the C_Si defect in the topmost plane of the Si-terminated (021) surface of ZrSi2 (axes c < a < b) was studied in BEEF-vdW on rescaled rev-vdW-DF2 geometries (remark: the same calculation in rev-vdW-DF2 missed its lab check on pure metals), where its ΔE for host + CH4(g) → host with C in place of one Si + 2 H2(g) + Si(s) equals 2.26 eV and its E_seg (vs. equivalent site 5.6 Å deep, negative when this site is preferred) equals -0.78 eV.